When a substitutional W impurity at the Co site (W_Co) in cubic AlCoMn₂ (space group F4̄3m) (1 of 8 replaced) is calculated with r2SCAN+rVV10 (remark: doubtful), the energy of substitution is 1.03 eV.
When Te substituting for Cl in Na3InCl6 (space group R-3) (1 in 18) is calculated with HSE06 hybrid DFT, the energy of substitution is 2.98 eV.
We ran HSE06 hybrid DFT on C substituting for As in Fr3Cu3As2 (space group R-3m) (1 in 8) (remark: doubtful: it includes the strain energy of another functional's geometry) and found that its energy of substitution is 4.45 eV.
When a substitutional Se impurity at the Cl site (Se_Cl) in orthorhombic LiH₂OCl (space group Pmma) (1 of 8 replaced) is calculated with DFT (PBEsol), the energy of substitution is 3.29 eV.
We ran vdW-DF2 on a substitutional Sn impurity at the Ga site (Sn_Ga) (next to 3 As and 1 P) in monoclinic Al₂Ga₃P₂As₃ (space group C2) (1 of 9 replaced) (remark: doubtful: it includes the strain energy of another functional's geometry) and found that its energy of substitution is 1.66 eV.
We ran HSE06 hybrid DFT on a substitutional Ge impurity at the W site (Ge_W) in cubic Al₁₂W (space group Im3̄) (1 of 4 replaced) and found that its energy of substitution is 2.60 eV.
When a substitutional Hg impurity at the Zn site (Hg_Zn) in hexagonal Zn₂Pt₃Mg₃ (space group P6₃/mcm) (1 of 8 replaced) is calculated with PET-OMAD-S (machine-learned potential), the energy of substitution is 0.79 eV.
We ran HSE06 hybrid DFT on a substitutional O impurity at the N site (O_N) in hexagonal hafnium nitride (HfN) (space group P6₃/mmc) (1 of 24 replaced) (remark: doubtful: it includes the strain energy of another functional's geometry) and found that its energy of substitution is -1.31 eV.